First-principles data

- Co<sub>3</sub>Nb<sub>4</sub>O<sub>13</sub> (R3m): PBE+U volume per atom 15 Å³ per atom